Computed values

Task: estimate the r2SCAN+D3(BJ)-ATM result for Cd2Zn3S3Se2 [Imm2].
Answer: directionally averaged hole effective mass (harmonic mean) 0.381 m_0